trigonal mercury iron plutonium oxide HgFePuO6 (P-31c) by r2SCAN+U → site moments (Fe) 3.93 μB, site moments (Pu) 1.38 μB
orthorhombic ordered Zr0.5Ti0.5Co (Cmcm) by r2SCAN → site moments (Zr) -0.18 μB, site moments (Ti) -0.30 μB, site moments (Co) 1.46 μB
tetragonal Nb-Mn-Ru compound NbMnRu2 (P4/mmm) by r2SCAN → site moments (Nb) -0.05 μB, site moments (Mn) 3.71 μB, site moments (Ru) 0.18 μB
tetragonal LiPuOSe (P4/nmm) by r2SCAN → site moments (Pu) 4.37 μB, site moments (O) -0.04 μB
tetragonal Y-Sc-Mg compound Y2ScMg (P4mm) by r2SCAN → site moments (Sc) 0.43 μB
rhombohedral Ca-Ni-Pd-Pt compound Ca3Ni6Pd2Pt (R-3m) by r2SCAN → site moments (Ni) 0.53 μB, site moments (Pd) 0.12 μB, site moments (Pt) 0.08 μB
trigonal barium iron indium oxide Ba3Fe2InO9 (P-3m1) by r2SCAN+U → site moments (Fe) 3.36 μB
TaV3Se8 (R-3m) by r2SCAN+rVV10 → site moments (Ta) 0.13 μB, site moments (V) 1.44 μB